Calculated properties

| Formula | Space group | Method | Remark | E_mix (ref. CoSi₂ and PtSi₂, both Fm3̄m) [meV per atom] |
|---|---|---|---|---|
| CoPtSi4 | P4/mmm | PET-OMat-S (machine-learned potential) | doubtful: the cell and its end members may not have kept one structure | -27.88 |
| CoPt₃Si₈ | Pm3̄m | SCAN | doubtful: it includes the strain energy of another functional's geometry | -10.51 |
| Co3PtSi8 | Pm-3m | AM05 | doubtful | 4.741 |